cubic perovskite BTO, neutral oxygen vacancy defect (Vac_{O}), relative to the pure elements, supercell of 40 atoms by MACE-MPA-0+D3(BJ) (machine-learned potential) => formation energy 4.94 eV
Pt2Ni6GeSi3 (space group Pm), neutral Pt vacancy (next to 7 Ni, 1 Pt and 5 Si), 24-atom cell, from the pure elements by GGA-PBEsol => formation energy 1.42 eV
SnGeSiN4 (space group P21/m), neutral Ge vacancy, 28-atom cell, from the pure elements by vdW-DF (remark: doubtful: it includes the strain energy of another functional's geometry) => formation energy 7.34 eV
Na3Cl2Br (space group P-6m2), neutral Na vacancy (next to 6 Cl), 24-atom cell, from the pure elements by GGA-PBEsol (remark: doubtful) => formation energy 4.30 eV
Ir2TiHfSi4 (space group Pm), neutral silicon vacancy defect (Vac_{Si}) (site 4 of 4), relative to the pure elements, supercell of 32 atoms by r²SCAN => formation energy 0.02 eV
InScN2 (space group R-3m), neutral scandium vacancy defect (Vac_{Sc}), relative to the pure elements, supercell of 28 atoms by GGA-PBE => formation energy 8.53 eV
Zn2MgO3 (space group P31m), neutral antisite magnesium on the zinc sublattice (Mg_{Zn}) (site 2 of 2), relative to the pure elements, supercell of 36 atoms by GGA-PBEsol => formation energy -2.43 eV
Ta4ZrC5 (space group I4/m), neutral tantalum vacancy defect (Vac_{Ta}), relative to the pure elements, supercell of 30 atoms by MACE-MPA-0 (machine-learned potential) => formation energy 4.57 eV
NaS (sodium disulfide) (space group P31m), neutral sulfur vacancy defect (Vac_{S}) (site 2 of 2), supercell of 36 atoms, under sulfur-rich conditions by MACE-MPA-0 (machine-learned potential) => formation energy 0.67 eV
AlIn5As6 (space group P1), neutral antisite aluminum on the arsenic sublattice (Al_{As}) (site 1 of 6), relative to the pure elements, supercell of 24 atoms by r2SCAN+D3(BJ) (remark: doubtful) => formation energy 2.43 eV
Zr2LaNaO6 (space group Imm2), neutral lanthanum vacancy defect (Vac_{La}), relative to the pure elements, supercell of 40 atoms by MACE-MPA-0 (machine-learned potential) => formation energy 10.43 eV
WTiSi4 (space group F222), neutral silicon vacancy defect (Vac_{Si}) (next to 5 Si, 3 Ti and 2 W), relative to the pure elements, supercell of 36 atoms by GGA-PBE => formation energy 1.42 eV
LaB6 (space group Pm-3m), neutral La interstitial, 28-atom cell, La-rich by DFT-LDA (remark: doubtful: it includes the strain energy of another functional's geometry) => formation energy 9.46 eV
WSSe, neutral antisite sulfur on the selenium sublattice (S_{Se}) in a sheet, relative to the pure elements, supercell of 36 atoms by DFT-LDA (remark: doubtful: it includes the strain energy of another functional's geometry) => formation energy -0.62 eV
Cd2SSe (space group P4/mmm), neutral Se-on-S antisite, 32-atom cell, from the pure elements by MACE-MPA-0 (machine-learned potential) => formation energy 0.02 eV
SnSi2Ge3 (space group P3m1), neutral Ge-on-Sn antisite, 24-atom cell, from the pure elements by PET-OMat-S (machine-learned potential) => formation energy -0.29 eV
L10-ordered GaMn, neutral manganese vacancy defect (Vac_{Mn}), supercell of 32 atoms, under gallium-rich conditions by GGA-PBEsol => formation energy 0.54 eV
MoWN2 (space group P3m1), neutral tungsten vacancy defect (Vac_{W}) (site 1 of 2), relative to the pure elements, supercell of 32 atoms by GGA-PBEsol => formation energy 0.33 eV
SnGe3Si2N8 (space group Pm), neutral germanium vacancy defect (Vac_{Ge}) (site 3 of 3), relative to the pure elements, supercell of 28 atoms by r²SCAN => formation energy 9.00 eV
rock-salt rubidium bromide (space group Fm-3m), neutral rubidium vacancy defect (Vac_{Rb}), supercell of 32 atoms, under bromine-rich conditions by PET-OMat-S (machine-learned potential) => formation energy -0.81 eV
Zn6S5Se (space group P3m1), neutral sulfur vacancy defect (Vac_{S}) (site 2 of 5), relative to the pure elements, supercell of 36 atoms by PET-MAD-S 1.6+D3(BJ) (machine-learned potential) => formation energy 4.25 eV
AlIn2N3 (space group P3m1), neutral oxygen interstitial (O_{i}), relative to the pure elements, supercell of 24 atoms by MACE-MPA-0 (machine-learned potential) => formation energy -0.57 eV
ZnBeS2 (space group P3m1), neutral antisite sulfur on the beryllium sublattice (S_{Be}), referenced to the elemental phases, 36 atoms per supercell, biaxial ε∥ = -3% in (0001) by GGA-PBE => formation energy 4.72 eV
GaIn3N4 (space group P3m1), neutral gallium self-interstitial (Ga_{i}), relative to the pure elements, supercell of 32 atoms by SevenNet-l3i5 (machine-learned potential) => formation energy 3.70 eV
K4ZnPAs (space group R3m), neutral P-on-As antisite, 28-atom cell, from the pure elements by DFT-LDA (remark: doubtful: it includes the strain energy of another functional's geometry) => formation energy 0.19 eV
GeSi4 (space group R3m), neutral antisite silicon on the germanium sublattice (Si_{Ge}) (site 2 of 2), supercell of 40 atoms, under silicon-rich conditions by GGA-PBE (remark: doubtful: it includes the strain energy of another functional's geometry) => formation energy 0.01 eV
B20 PtAl (space group P213), neutral Pt vacancy, 32-atom cell, Al-rich by r²SCAN => formation energy -0.03 eV
LiZnN (lithium zinc nitride) (space group F-43m), neutral nitrogen self-interstitial (N_{i}), relative to the pure elements, supercell of 48 atoms by revTPSS (remark: doubtful: it includes the strain energy of another functional's geometry) => formation energy 3.06 eV
ZnSiN2 (zinc silicon nitride) (space group P3m1), neutral antisite nitrogen on the silicon sublattice (N_{Si}), relative to the pure elements, supercell of 36 atoms by GGA-PBE => formation energy 3.15 eV
GeBi2Te4, neutral germanium vacancy defect (Vac_{Ge}) in a sheet, +1% in-plane biaxial strain, 28-atom supercell, referenced to the pure elements by PW91 (remark: doubtful: it includes the strain energy of another functional's geometry) => formation energy 1.40 eV
3R graphite (carbon), neutral carbon self-interstitial (C_{i}), relative to the pure elements, supercell of 32 atoms by SCC-DFTB+LJ (tight binding) (remark: doubtful: it includes the strain energy of another functional's geometry) => formation energy 8.34 eV
ZnCd2Mg2Te5 (space group Cm), neutral tellurium vacancy defect (Vac_{Te}) (next to 1 Cd, 2 Mg and 1 Zn), relative to the pure elements, supercell of 30 atoms by PBEsol+D3 (remark: doubtful: it includes the strain energy of another functional's geometry) => formation energy 3.14 eV